{"formula": "Tl2Pb2O3", "sg": "C2/c", "xc": "r2SCAN", "avg. Bader vol. (Tl) [Å^3]": 31.8, "avg. Bader vol. (Pb) [Å^3]": 25.7, "avg. Bader vol. (O) [Å^3]": 14.5}
{"formula": "K3Sb4O10(BO3)", "sg": "P-1, No. 2", "xc": "r2SCAN", "nearest-neighbour B–O distance [Å]": 1.37, "nearest-neighbour Sb–O distance [Å]": 1.94, "nearest-neighbour K–O distance [Å]": 2.57}
{"formula": "MgIrPdGa", "sg": "Pmmm, No. 47", "xc": "r2SCAN", "abs. cross section per particle volume (small sphere in water, 400–700 nm) [μm²/μm³]": 21, "abs. cross section per particle volume (small sphere in water, 700–1350 nm) [μm²/μm³]": 5.7}
{"formula": "Co2Ir", "sg": "Immm, No. 71", "xc": "r2SCAN", "logarithmic volume derivative of the magnetic moment": 0.60, "bulk modulus [GPa]": 225}
{"formula": "Ge14Si15P3", "sg": "P1, No. 1", "xc": "r2SCAN", "nearest-neighbour Si–P distance [Å]": 2.26, "minimum Si–Si interatomic distance [Å]": 2.34, "nearest-neighbour Ge–P distance [Å]": 2.37, "nearest-neighbour Ge–Si distance [Å]": 2.37}
{"formula": "TiTa2Pt", "sg": "Ama2, No. 40", "xc": "r2SCAN", "ρλ along the worst axis [×10⁻¹⁶ Ω m²]": 19.9}
{"formula": "Ba2CaCuMn2F14", "sg": "C2/c, No. 15", "xc": "r2SCAN+U", "elastic constant C44 [GPa]": 29.0, "elastic constant C55 [GPa]": 23.6, "elastic constant C66 [GPa]": 34.2, "elastic constant C15 [GPa]": 0.9, "elastic constant C25 [GPa]": -1.7, "elastic constant C35 [GPa]": 3.5}
{"formula": "Sc2V3Si4", "sg": "P21/c, No. 14", "xc": "r2SCAN", "Vzz at the Sc nucleus [×10²¹ V/m²]": -1.24, "EFG asymmetry (Sc)": 0.74, "absolute value of eQV_zz/h at the scandium nucleus [MHz]": 6.59, "highest nuclear quadrupole resonance frequency of scandium [MHz]": 1.33}
{"formula": "SrMg2InSn", "sg": "I4mm, No. 107", "xc": "r2SCAN", "Sr 4d partial density of states at the Fermi level per eV per Sr atom": 0.23, "In 5s partial density of states at the Fermi level per eV per In atom": 0.023, "In 5p partial density of states at the Fermi level per eV per In atom": 0.56, "Sn 5s partial density of states at the Fermi level per eV per Sn atom": 0.017, "Sn 5p partial density of states at the Fermi level per eV per Sn atom": 0.20}
{"formula": "BaIn3Ge", "sg": "I4mm, No. 107", "xc": "r2SCAN", "Ba 5d partial density of states at the Fermi level per eV per Ba atom": 0.21, "In 5s partial density of states at the Fermi level per eV per In atom": 0.054, "In 5p partial density of states at the Fermi level per eV per In atom": 0.17, "Ge 4s partial density of states at the Fermi level per eV per Ge atom": 0.059, "Ge 4p partial density of states at the Fermi level per eV per Ge atom": 0.15}
{"formula": "La3Co3Cu", "sg": "Cmcm, No. 63", "xc": "r2SCAN", "Vzz at the Cu nucleus [×10²¹ V/m²]": -6.29, "EFG asymmetry (Cu)": 0.20, "absolute value of eQV_zz/h at the copper nucleus [MHz]": 33.5, "highest nuclear quadrupole resonance frequency of copper [MHz]": 16.8}
{"formula": "SrMg2P2", "sg": "P-3m1, No. 164", "xc": "r2SCAN + spin-orbit coupling", "r²SCAN energy gap with spin-orbit interaction [eV]": 1.79}
{"formula": "MnW(PO4)2", "sg": "P21/m, No. 11", "xc": "r2SCAN+U", "n-type DOS effective mass [mₑ]": 6.2, "conduction band effective density of states Nc at room temperature [cm⁻³]": 3.9e+20, "energy separation to the next conduction band of the same spin [eV]": 0.93, "effective mass of a hole (m*h) [mₑ]": 5.9, "valence-band density-of-states effective mass [mₑ]": 5.2, "hole effective density of states (Nv) at room temperature [cm⁻³]": 2.9e+20}
{"formula": "BaPdIn6", "sg": "P4/mmm, No. 123", "xc": "r2SCAN", "Ba 5d partial density of states at the Fermi level per eV per Ba atom": 0.34, "Pd 4d partial density of states at the Fermi level per eV per Pd atom": 0.14, "In 5s partial density of states at the Fermi level per eV per In atom": 0.055, "In 5p partial density of states at the Fermi level per eV per In atom": 0.25}
{"formula": "BaTiGe2O7", "sg": "C2, No. 5", "xc": "r2SCAN", "elastic constant C11 [GPa]": 251, "elastic constant C12 [GPa]": 54.2, "elastic constant C13 [GPa]": 78.3, "elastic constant C22 [GPa]": 119, "elastic constant C23 [GPa]": 89.7, "elastic constant C33 [GPa]": 186}
{"formula": "CuMgMn3O8", "sg": "Cm", "xc": "r2SCAN+U", "average spin moment ms per Cu site including the moments it induces [μ_B]": 1}
{"formula": "NiSeO4", "sg": "Cmcm", "xc": "r2SCAN+U", "3d-projected electron count per Ni site in the occupied bands": 8.2, "band center ε_3d − E_VBM of occupied Ni states [eV]": -2.53, "4p-projected electron count per Se site in the occupied bands": 1.4, "band center ε_4p − E_VBM of occupied Se states [eV]": -6.03, "2p-projected electron count per O site in the occupied bands": 4.9, "band center ε_2p − E_VBM of occupied O states [eV]": -3.00}
{"formula": "YSnF7", "sg": "P21, No. 4", "xc": "r2SCAN shifted to the HSE06 gap", "refractive index at 589 nm for light polarized at 16° to a": 1.45, "index of refraction along b at a wavelength of 589 nm": 1.45, "refractive index at 589 nm at 29° to the c axis": 1.46}
{"formula": "Cs4NdAc3S8", "sg": "R-3m, No. 166", "xc": "r2SCAN+rVV10", "me* [mₑ]": 0.61}
{"formula": "Rb2NpSi3O9", "sg": "P63/m", "xc": "r2SCAN", "hole effective mass along [001] [mₑ]": 5.0}
{"formula": "Ca2AgWO6", "sg": "P21/c, No. 14", "xc": "r2SCAN", "average spin moment ms per Ag site including the moments it induces [μ_B]": 1}
{"formula": "SrRu4B4", "sg": "P42/n, No. 86", "xc": "r2SCAN", "Drude plasma energy ħΩ_p [eV]": 2.25, "Fermi velocity vF (rms) [×10⁵ m/s]": 1.78, "ρλ [×10⁻¹⁶ Ω m²]": 19.3, "minimum plasma frequency [eV]": 2.07, "maximum plasma frequency [eV]": 2.56, "resistivity–mean free path product along the best axis [×10⁻¹⁶ Ω m²]": 16.1}
{"formula": "NaMgBO3", "sg": "C2/c, No. 15", "xc": "r2SCAN", "Vzz at the Na nucleus [×10²¹ V/m²]": 1.38, "EFG asymmetry (Na)": 0.15, "absolute value of eQV_zz/h at the sodium nucleus [MHz]": 3.48, "highest nuclear quadrupole resonance frequency of sodium [MHz]": 1.75, "Vzz at the Mg nucleus [×10²¹ V/m²]": -0.66, "EFG asymmetry (Mg)": 0.73}
{"formula": "TiPO4", "sg": "Pnma, No. 62", "xc": "r2SCAN+U", "μ_Ti [μ_B]": 0.70}